Simulation summary

Sc7As2Te2 [Imm2], neutral Sc vacancy (5-fold site), 33-atom cell | DFT (r2SCAN) | mean radial displacement of the defect's first coordination shell (positive outward): 0.018 angstrom | maximum host-atom displacement Δr_max: 0.301 angstrom
MgLaCuZn [F-43m], neutral Cu-on-Mg antisite, 32-atom cell | DFT (r2SCAN) | mean radial displacement of the defect's first coordination shell (positive outward): -0.057 angstrom | maximum host-atom displacement Δr_max: 0.067 angstrom
NiMg5 [P-62m], neutral magnesium vacancy (VMg) (next to 9 Mg and 3 Ni), 36-atom cell | DFT (r2SCAN) | mean radial displacement of the defect's first coordination shell (positive outward): -0.031 angstrom | maximum host-atom displacement Δr_max: 0.253 angstrom
NiMnSc2O6 [P21/c], neutral manganese vacancy (VMn), 40-atom cell | DFT (r2SCAN) (remark: not the ground state) | mean radial displacement of the defect's first coordination shell (positive outward): 0.149 angstrom | maximum host-atom displacement Δr_max: 0.369 angstrom
Al6As5Sb [Pmm2], neutral Al-on-Sb antisite, 72-atom cell | DFT (r2SCAN) | mean radial displacement of the defect's first coordination shell (positive outward): -0.054 angstrom | maximum host-atom displacement Δr_max: 0.265 angstrom
Mg4PdAg2 [R-3m], neutral Mg vacancy (7-fold site), 28-atom cell | DFT (r2SCAN) | mean radial displacement of the defect's first coordination shell (positive outward): -0.065 angstrom | maximum host-atom displacement Δr_max: 0.263 angstrom
CoNi [P-3m1], neutral Ni-on-Co antisite, 36-atom cell | DFT (r2SCAN) | mean radial displacement of the defect's first coordination shell (positive outward): 0.000 angstrom | maximum host-atom displacement Δr_max: 0.008 angstrom
PtY8Se3S4 [R-3m], neutral yttrium vacancy (VY) (next to 3 S and 3 Se), 64-atom cell | DFT (r2SCAN) | mean radial displacement of the defect's first coordination shell (positive outward): 0.005 angstrom | maximum host-atom displacement Δr_max: 0.077 angstrom
Zn5AuPd4 [P4/mmm], neutral zinc vacancy (VZn) (site 1 of 3), 40-atom cell | DFT (r2SCAN) | mean radial displacement of the defect's first coordination shell (positive outward): -0.039 angstrom | maximum host-atom displacement Δr_max: 0.111 angstrom
Ni4IrNb [F-43m], neutral niobium vacancy (VNb), 24-atom cell | DFT (r2SCAN) | mean radial displacement of the defect's first coordination shell (positive outward): 0.002 angstrom | maximum host-atom displacement Δr_max: 0.035 angstrom
Sn2Al3FeY3 [P-62m], neutral iron-on-tin antisite (FeSn), 27-atom cell | DFT (r2SCAN) | mean radial displacement of the defect's first coordination shell (positive outward): -0.166 angstrom | maximum host-atom displacement Δr_max: 0.222 angstrom
Ga2V2Nb [C2/m], neutral vanadium vacancy (Vac_V), 30-atom cell | DFT (r2SCAN) | mean radial displacement of the defect's first coordination shell (positive outward): 0.004 angstrom | maximum host-atom displacement Δr_max: 0.086 angstrom
Pt9Fe2Cr [P4/mmm], neutral chromium-on-platinum antisite (CrPt) (site 2 of 4), 48-atom cell | DFT (r2SCAN) (remark: not the ground state) | mean radial displacement of the defect's first coordination shell (positive outward): -0.014 angstrom | maximum host-atom displacement Δr_max: 0.066 angstrom
AlRhRuSi [F-43m], neutral aluminum vacancy (VAl), 32-atom cell | DFT (r2SCAN) | mean radial displacement of the defect's first coordination shell (positive outward): 0.015 angstrom | maximum host-atom displacement Δr_max: 0.062 angstrom
Nb3HfCa4N8 [R-3m], neutral niobium-on-calcium antisite (NbCa) (site 1 of 2), 32-atom cell | DFT (r2SCAN) | mean radial displacement of the defect's first coordination shell (positive outward): -0.100 angstrom | maximum host-atom displacement Δr_max: 0.111 angstrom
NiIr6Ru [P4/mmm], neutral iridium-on-nickel antisite (IrNi), 32-atom cell | DFT (r2SCAN) | mean radial displacement of the defect's first coordination shell (positive outward): 0.008 angstrom | maximum host-atom displacement Δr_max: 0.016 angstrom